BaCaZrTiO₆ in #216 was studied in MACE-MPA-0 (machine-learned potential), where its mean atomic volume equals 13.6 Å^3/atom.

Within LDA, a two-dimensional crystal of HfSnSe₂Te₂ is found to have a density of states N(E) averaged over approximately E_F ± 0.2 eV of 0.266 states/eV per atom.